hexagonal WC (P$\bar{6}$m2), Rh incorporated on the W sublattice by PBEsol on r2SCAN geometries (remark: not checked against measurements) → solution energy (against bulk Rh and bulk W) 2.14 eV
monoclinic HfO2 (P21/c), S on O's site next to S on O's site, charge +1, spin 1/2, on the O site with 3 Hf at a mean 2.08 Å and the O site with 3 Hf at a mean 2.08 Å, about C1 symmetry, nucleus: O with 4 Hf at 2.08 to 2.27 Å, 6.97 Å from the atom with the most spin by DD-PBE0 on HSE06 geometries (remark: this charge is never the stable one) → isotropic ¹⁷O hyperfine coupling a -6.19 MHz, axial ¹⁷O hyperfine coupling b (A∥ = a + 2b) -1.54 MHz, quadrupole coupling eQVzz/h of ¹⁷O 0.83 MHz, net spin on the atom (in its Voronoi cell) 0.009 electrons
clean (001)-oriented β-Mo$_2$N slab, etch step *NH2 + *NH → *N + NH3(g) (NH3 forming from NH2 and a neighbouring NH; once the site has reacted with 3 HBr), 1.44 nm² surface cell by r2SCAN+rVV10 (remark: other bonds change too; r2SCAN+rVV10's magnetism here may be an artefact; the surface is metastable, as it has a lower form) → Bader charge of the reacting H atom at the transition state 0.49 e
H$_2$ adsorbed on Si-terminated Mo$_3$Si(110) with 14.8 × 10¹⁴ atoms/cm² of predeposited Si, surface cell area 1.35 nm² by rev-vdW-DF2 (remark: the layer has a lower arrangement that the search missed) → net Bader charge on the adsorbate -0.01 e, work function change on adsorption 0.00 eV, highest harmonic wavenumber of the adsorbate 4261 cm-1
vitreous MgSiO$_3$, reaction Si-O + HBr → Si-Br + H-O of one molecule with one Si-O bond, scission of one typical 1.61 Å bond, first shell of attacked Si: 4 O, of departing O: 1 Si + 2 Mg, O-centered angles involving this bond 112° and 125° by r2SCAN+rVV10 (remark: this method missed its lab check on reaction energies; a learned potential made the glass; other bonds change too; the search is unsure in glasses with a metal; the molecule splits at another bond first; counted from a lower form of the glass) → reaction energy (from the free gas and the empty glass, negative if favourable) 1.29 eV
acetic acid adsorbed on hydroxylated tetragonal SrTiO3(001), SrO-ended, with 3.3 OH that bridge two Sr and 3.3 lattice OH per nm², coverage 0.83 per nm², reacted: split into C2H3O2 (on Sr) and H (on O), 1 O-H bond opened by ωB97M-V//r2SCAN+rVV10 (remark: not checked against measurements; the real surface's reconstruction is left out; the surface is metastable, as it has a lower form; other products may be lower) → reactive adsorption energy from the gas (negative if exothermic) -2.13 eV
cubic SrF$_2$ (Fm$\bar{3}$m), cleavage along the (211) plane, CaF2-type, interlayer spacing of 1.18 Å at the cleavage plane, mixed Sr–F termination on both faces by PBEsol on rescaled r2SCAN geometries (remark: not checked against measurements; the clean faces are a reconstruction, which may need heat to form) → relaxed work of separation (both faces together, in the 1×1 cell) 1.176 J/m²
Ru(chd)(CO)3 adsorbed on Ru(10-15) precovered with 5.9 NH per nm², 1.69 nm² cell, chd: 1,3-cyclohexadiene by rev-vdW-DF2 (remark: the layer rearranges into a higher form than its reference, and a lower one may exist; an adsorbed state may be short-lived; the search may have missed a lower arrangement of the layer) → shortest bond from adsorbate Ru to surface Ru 2.64 Å, shortest bond from adsorbate C to surface Ru 1.99 Å, shortest bond from adsorbate O to surface Ru 2.26 Å, longest Ru-C bond length within the adsorbate 2.26 Å, longest C-C bond length within the adsorbate 1.54 Å, longest C-O bond length within the adsorbate 1.25 Å
monolayer CuLaP$_2$S$_6$ with a CuInP$_2$S$_6$-type structure, polar-start relaxation, P pointing down by LDA (remark: the same calculation in r2SCAN+rVV10 missed its lab check; another form is lower than the polar one) → height of the mobile cation above the layer's middle 1.279 Å
α-Ga2O3 (R-3c) with H on 2.08% of the O sites (1.3×10²¹ cm⁻³), periodic array of neutral dopants, at the undoped r2SCAN lattice, no spin-orbit coupling by r2SCAN (remark: the same calculation in HSE06 missed its lab check; the Fermi level is uncertain) → Fermi level above the valence band edge 4.615 eV
transition state in the aqueous cleavage of the Si-H bond of SiH-H on an edge of a ten-atom cage cut from silicon and capped with H, as on a (100) face (a cluster model of silicon) by HF with H3O⁺, 3 further explicit waters, etchant at 1 mol/L, its parts already together, direct path with no adduct; at this point: Si-F forms, Si-H breaks and 3 H transfers by ωB97M-V/SMD//B3LYP-D4 → Si-H Wiberg bond order (bond to the leaving group) 0.45, intrinsic atomic orbital charge on the central Si 0.54 e, intrinsic atomic orbital charge on the leaving H -0.26 e, Si-F Wiberg bond order (forming bond) 0.34
Al(dmap)Cl2 adsorbed on Al/Cu-terminated η2-CuAl(001) (axes b < c < a), dmap: 1-dimethylamino-2-propoxide by detailed balance with unit sticking on rev-vdW-DF2 (remark: this method missed its lab check on binding energies) → log10 of the desorption rate constant in s⁻¹ (200 °C) -2.1, log10 of the desorption rate constant in s⁻¹ (300 °C) 1.4, log10 of the desorption rate constant in s⁻¹ (400 °C) 3.9
As dangling bond (backed by one Al, one Ga and one In) near the interface of Al$_2$O$_3$ on As-terminated In$_{0.5}$Ga$_{0.5}$As(001), 1.1 Å into the In0.5Ga0.5As from interface 1, the upper As-terminated (001) face of In0.5Ga0.5As against Al2O3, total charge 0, reaction: As-H + H2O → As-OH + H2 by r2SCAN (remark: one path at one site in one model; an end point may not be fully relaxed; may include a change elsewhere in the stack; more than one step, with one saddle converged; the path dips below its end; not checked against measurements) → reverse barrier 0.60 eV
Si dangling bond (backed by two O and one Si) with added S near the interface of SiO2 on Si0.75Ge0.25(110) strained to Si, z = 1.4 Å into amorphous SiO$_2$, with z = 0 at interface 1 by HSE06 (remark: one site in one model; the site was built around H, so may be tight; a lower structure may be missing; the passivant also bonds to other atoms; not checked against measurements) → passivation reaction energy (negative if exothermic) exchanging atoms with orthorhombic S8 (Fermi level at mid-gap of Si0.75Ge0.25) -1.14 eV, passivation reaction energy (negative if exothermic) from H2S, releasing H2 (Fermi level at mid-gap of Si0.75Ge0.25) -0.72 eV
the gas-phase silylation Ti(CH3)2Cp2 + SiH4 → Ti(SiH3)(CH3)2Cp + CpH by ωB97X-D3(BJ) → activation entropy at 298 K and 1 bar (from separated reactants, singlet path) -179.4 J/(mol K), zero-point contribution to the activation enthalpy (from separated reactants, singlet path) 18.2 kJ/mol
argutite (GeO$_2$), interstitial H atom, q = +1 by HSE06 → distance from H to Ge (the nearest Ge) 2.26 Å, stretching force constant between H and Ge (the nearest Ge) 3.2 eV/Å², distance from H to O (the 5th to 6th nearest O) 2.28 Å, stretching force constant between H and O (the 5th to 6th nearest O) -0.4 eV/Å², distance from H to Ge (the 2nd to 3rd nearest Ge) 2.38 Å, stretching force constant between H and Ge (the 2nd to 3rd nearest Ge) 2.5 eV/Å²